Computed values

PBEsol gives PdAgN2 in R-3m (remark: without LO-TO splitting) a highest Γ-point phonon frequency of 653 1/cm.

SCAN+rVV10 gives Ir2PbGe in P-6m2 a volume of 18 Å³ per atom.

AM05 predicts that γ-MoC in P-6m2 (-2% biaxial strain in the (0001) plane) has a near-Fermi-level density of states (DOS, window half-width ≈ 0.2 eV) of 0.209 states/eV per atom, a ⟨vF⟩ of 5.631 10⁵ m/s, an energy difference ΔE with respect to the unstrained lattice of 21.99 meV/atom and a mean in-plane stress (negative in compression) of -17.59 GPa.

HSE06 predicts that MgCd3SeTe3 in R3m has a calculated smallest direct gap of 1.640 eV.

PBEsol predicts that VW in Pm-3m (1 + 1 superlattice) has a dimensionless electron–phonon coupling λel-ph of 0.417 and an electron MFP at room temperature of 10.66 nm.

MACE-MPA-0+D3(BJ) (machine-learned potential) gives gadolinium orthovanadate (GdVO4) in P4/nbm (-3% uniaxial strain along [110]) a lowest optical phonon frequency at Γ (imaginary shown as negative) of 48.61 1/cm.

PBEsol gives ZrNbP2 in R3m a C13 of 144.3 GPa, a C33 of 250.1 GPa, a C44 of 120.2 GPa, an orientationally averaged unscreened plasma frequency of 4.099 eV, an in-plane Drude plasma frequency of 3.893 eV and a ħω_p,c of 4.482 eV.

r2SCAN gives Co2AlGe2 in P-3m1 a formation energy of -0.2 eV/atom.